{"compound": "Mo substituting for Co at the Σ5 (310)[001] symmetric tilt grain boundary in fluorite CoSi2", "system": "one impurity atom per 0.89 nm²", "method": "RPBE", "remark": "not checked against measurements; a lower, rearranged form isn't counted; the solute relaxes over 1 Å off that site", "segregation energy from its most stable form, off the lattice sites beside an empty Co site, in bulk CoSi2 (negative if bound) (most stable site) [eV]": -1.93}